Compound	Symmetry	System	Functional	Density of states N(E) averaged over approximately E_F ± 0.4 eV [states/eV per atom]
PtBi2	P-3m1	neutral Pt vacancy, 27-atom cell	DFT-HSE06	0.488